amorphous oxide of In and Ga in the atomic ratio 1:2, O atom (of a hydroxyl; neighbours Ga at 1.91 Å (which has 5 O), Ga at 2.07 Å (5 O), In at 2.31 Å (6 O); H at 1.003 Å; 1.0 Å from the defect) at interstitial H (charge +1; as a hydroxyl; nearest metals Ga at 2.3 Å, Ga at 2.5 Å, Ga at 2.6 Å, In at 2.8 Å and In at 2.9 Å)
functional: HSE06 on r2SCAN geometries
remark: such values missed their lab check; a learned potential made the glass; the sign means little, as η is near 1
¹⁷O QCC (C_Q): -4.53 MHz
EFG asymmetry parameter η: 0.96

HfO4Zr (Pc), V_O-V_O complex, two O sites: 2 Hf + 2 Zr at d̄ = 2.19 Å, and 2 Hf + 2 Zr at d̄ = 2.19 Å, M = 1 μB (q = -1), 0 μB (q = -2), metastable at q = -2
functional: DD-r2SCAN
remark: one charge is never the lowest (negative U); such barriers missed their lab check, and real ones can be far lower
Eb (Marcus), electron capture, q = -1: 0.00 eV

amorphous In-Ga-Zn oxide (In:Ga:Zn = 3:1:1), Ga atom (bonded to 6 O; to 5 O without the defect; 2.45 Å from the defect) at interstitial H (charge +1; as a hydroxyl; nearest metals Ga at 2.4 Å, In at 2.6 Å, In at 2.7 Å, Zn at 2.8 Å and In at 3.0 Å)
functional: LAK on r2SCAN geometries
remark: such values missed their lab check; a learned potential made the glass
⁷¹Ga NMR quadrupolar coupling parameter C_Q: -19.5 MHz

α-AlF3(01-12) with one added AlF3 unit, reaction Al(dmae)3* → Al(dmae)3(g) (dmae = 2-dimethylaminoethoxide) at the added Al atom (originally bonded to 5 F), 1.92 nm² cell
functional: HSE06-D3(BJ)//r2SCAN+rVV10
remark: not checked against measurements
etch product desorption energy: 4.68 eV

Cu (Fm-3m), Mn-F complex formed by replacing two Cu atoms with one Mn and one F, 108-site supercell, pair separation 2.01 Å, lattice-site separation 2.53 Å, 4 common host neighbors
functional: r2SCAN
Mn site moment, m(Mn): 4.00 Bohr magnetons
F site moment, m(F): 0.05 Bohr magnetons

tetragonal (P42/nmc) phase of Hf0.5Zr0.5O2 with cation-site La on 6.25% of cation sites and anion-site Cl on 3.12% of anion sites, 0 GPa, Hf15Zr15La2O62Cl2 quasirandom supercell, single configuration
functional: PBEsol
remark: the same calculation in r2SCAN+rVV10 missed its lab check; the tetragonal cell is distorted, and is tetragonal only on average
⟨ε^S⟩, static relative permittivity: 29.5
smallest principal static relative permittivity, strain-clamped: 23.7
middle eigenvalue of the static dielectric tensor at fixed strain: 30.3
ε_max^S (static, largest principal value): 34.4

a Si vacancy with added H near the interface of SiO2 on Si(001) (model 3), 3.4 Å into the Si from interface 1
functional: r2SCAN
remark: one site in one model; its rebonding leaves an atom further out short of a bond; this method missed its lab check
Si-H bond distance, charge state 0: 1.491 angstrom
silicon–hydrogen harmonic stretching wavenumber, charge state 0: 2106 cm^-1
anharmonic Si-H stretch wavenumber, charge state 0: 2005 cm^-1
harmonic ν(Si-D) at q = 0: 1516 cm^-1
anharmonic Si-D stretching frequency, charge state 0: 1463 cm^-1

Si4O5N2 in non-crystalline form, reaction Si-N + HCl → Si-Cl + H-N of one molecule with one Si-N bond, single site selected for a low product, r(Si–N) = 1.84 Å, 3 O + 1 N on the attacked Si, 3 Si on the leaving N, angles to the bond 110°/142°
functional: r2SCAN+rVV10
remark: this method missed its lab check on reaction energies; a learned potential made the glass
reaction energy relative to the gas-phase molecule and the pristine glass (negative = exothermic): -1.66 eV

otherwise clean GaAs(111)A 2×2 surface, reaction H2(g) + CH3* → H* + CH4(g) (exchange with a surface group; the molecule's H atom bonds to the surface group's C atom, and the rest of the molecule stays on the surface) at a surface Ga atom, H* on an As next to the site, 1.66 nm² cell
functional: RPBE//r2SCAN+rVV10
remark: not checked against measurements
adsorption energy before reaction (negative if bound): 0.04 eV
E(separated products) − E(separated reactants): -0.46 eV
reaction energy ΔE, separated reactants → adsorbed products (before desorption): -0.39 eV
energy cost of desorbing the gaseous product from the surface: -0.08 eV

hydrolysis of Si(GeH3)2(OH)–GeH3 (a cluster mimicking SiGe) at the Si–Ge bond promoted by H3PO4(aq), explicit solvation by 3 further H2O, 1 mol dm⁻³ etchant, associative mechanism as an alternative to the lowest route found
functional: ωB97M-V/C-PCM//B3LYP-D4
remark: this method missed its lab check; ωB97M-V's barriers for Ge and SiGe are far above those from measured etch rates
overall free-energy barrier ΔG‡ (25 °C, largest climb from the reactants or any earlier minimum): 108.1 kJ/mol

hydroxylated (101) face of α-cristobalite SiO2 with 4.9 OH nm⁻² present as single silanols, gain peak (mostly the C-O stretch of CO bonded to Mo; the 2nd highest in wavenumber of 4 such) in the infrared difference spectrum (after less before, reacting groups only, field normal to the surface, 20 cm-1 line width) of the step Mo(CO)6 → Mo(CO)5* + CO, cell area 1.6 nm²
functional: r2SCAN+rVV10
remark: such values missed their lab check in r2SCAN+rVV10; the product may have lower forms
harmonic wavenumber: 2017 cm^-1

reaction HCOOH* → CHOH* + O* on Ru(0001) precovered with 1.3 DMPD per nm², 1.59 nm² cell, dmpd: 2,4-dimethylpentadienyl
functional: rev-vdW-DF2
remark: this method missed its lab check on clean surfaces' barriers; an adsorbed state may be short-lived
reverse reaction barrier with respect to separately adsorbed products: 1.09 eV